Calculated properties

Within r²SCAN+D3(BJ), InSiTe2S in C2 (at 2 GPa) (remark: without LO-TO splitting) is found to have an ω_max(Γ) of 540 cm⁻¹.